Computed values

Compound  Space group  System  Method  Remark  Result
hydroxylated hexagonal La2O3(0001), with 10.0 OH per nm²  -  N atom (bonded to 2 H and C, and to La of the surface; donating 2 H bonds to O) of intact adsorbed aniline, coverage 0.83 per nm²  PBEsol ΔSCF on r2SCAN+rVV10 geometries  not checked against measurements; one of several forms of this termination; the surface is metastable, as it has a lower form; a bond of the surface opens; a little less sure, as it converged slowly  ΔBE(N 1s) vs. N bonded to 2 H and C in C6H5NH2(g) -2.08 eV
F⁻-induced Si–O bond scission in Si(CH3)(OH)2–OSiH3 (low-k SiCOH cluster model) in aqueous solution  -  2 further explicit waters, etchant at 1 mol/L, associative path  PBE0-D3(BJ)/SMD//B3LYP-D4  this method missed its lab check  Gibbs free energy barrier at 25 °C (largest rise from the reactants or any preceding minimum) 52.1 kJ mol⁻¹; log10 of the pseudo-first-order Eyring rate constant per bond in s⁻¹ at 25 °C and 1 mol/L etchant 3.7
rutile stannic oxide  P42/mnm  Ru on the Sn site, charge 0, spin 1, about D2h symmetry, nucleus: O with 3 Sn at 2.06 to 2.07 Å, 4.25 Å from the atom with the most spin, mean of 8 alike  PBEsol on HSE06 geometries  -  ¹⁷O Fermi contact term -0.38 MHz; ¹⁷O anisotropic hfi parameter (A∥ − a)/2 -0.42 MHz; ¹⁷O nuclear quadrupole coupling e²Qq/h 6.51 MHz; spin-up minus spin-down electron count in the atom's Voronoi cell 0.004 electrons
the gas-phase dissociative electron attachment e⁻ + SeMe(tBu) → Se(tBu) + CH3⁻  -  -  B2GP-PLYP-D3(BJ)//ωB97X-D3(BJ)  not checked against measurements  thermochemical threshold at 0 K 2.63 eV
SiOₓ (amorphous, x = 1.75, cell formula Si40O70)  -  reaction Si-O + H2 → Si-H + H-O of one molecule with one Si-O bond, at one 1.62 Å bond picked as typical, with the attacked Si bonded to 4 O, and the leaving O to 2 Si at an angle of 125° to the bond, before the molecule comes  r2SCAN+rVV10  the glass is a bond-switching model  QTAIM charge of the attacked Si center 3.26 e; QTAIM charge of the leaving O atom -1.63 e
a-InGaZnO (In:Ga:Zn = 2:1:3)  -  O atom (bonded to 4 Zn at 1.95 to 2.04 Å), defect-free, quenched sample 4  r2SCAN with semicore states  such values missed their lab check; a learned potential made the glass  ¹⁷O QCC (C_Q) 2.80 MHz
amorphous In-Ga-Zn oxide (In:Ga:Zn = 2:1:2)  -  O atom (bonded to 2 Ga and 1 Zn; 2.60 Å from the defect) at interstitial H (charge -1; as H on metal; nearest metals Ga at 1.7 Å, In at 1.8 Å, Zn at 3.0 Å, In at 3.0 Å and Zn at 3.1 Å)  LAK on r2SCAN geometries  such values missed their lab check; a learned potential made the glass; usually not the lowest form at this charge; includes a lasting rearrangement of the glass  ¹⁷O QCC (C_Q) 4.02 MHz
amorphous Ga-Zn-O with Ga:Zn = 1:5  -  Ga atom (bonded to 5 O at 1.86 to 2.01 Å), defect-free, quenched sample 6  LAK on r2SCAN geometries  such values missed their lab check; a learned potential made the glass  ⁷¹Ga QCC (C_Q) 3.8 MHz
gallium(III) nitride  -  pair made of Ca on the Ga site and B on the Ga site, charge 0, Cs symmetry, local vibrational mode: the 2nd highest of 9  r²SCAN  -  KE(defect B)/KE(mode) 0.66; proportion of the vibrational mode's kinetic energy carried by an N neighbour 1.54 Å away from the B of the defect (greater share of 2 such neighbours) 0.14; fractional contribution to the mode's kinetic energy from the smaller contributor of 2 nitrogen atoms 1.54 Å from the defect's boron 0.12; mode kinetic energy fraction on N at 1.44 Å from the defect's B 0.03; angle between the c axis and the displacement of the defect B atom 90 °
LaF3(0001)  -  ligand transfer F* + SiBr(CH3)3 → Br* + SiF(CH3)3, which hands Br to a top La atom (originally bonded to 9 F), 1.33 nm² cell  ωB97M-V//r2SCAN+rVV10  r2SCAN+rVV10 missed its lab check on barriers; a more strongly bound state lies off this path; includes a rearrangement after desorption  overall barrier including desorption (largest rise from any state to a later one) 0.70 eV
gaseous AsHMe  -  name: hydrido(methyl)arsenic  binary-encounter-Bethe (BEB) theory on G0W0 levels//ωB97X-D3(BJ)  not checked against measurements  position of the maximum in the electron ionisation cross-section 60 eV
amorphous ZrSiO4  -  reaction Zr-O + NH3 → Zr-NH2 + H-O of one molecule with one Zr-O bond, at one 2.19 Å bond picked as typical, with the attacked Zr bonded to 7 O, and the leaving O to 1 Si and 2 Zr at angles of 102° and 105° to the bond  PBE0-D3(BJ) on r2SCAN+rVV10 geometries  the same calculation in r2SCAN+rVV10 missed its lab check on reaction energies; a learned potential made the glass; other bonds change too; the search is unsure in glasses with a metal; includes a lasting rearrangement of the glass  Δ_rE relative to the infinitely separated molecule and glass, negative if exoergic 0.53 eV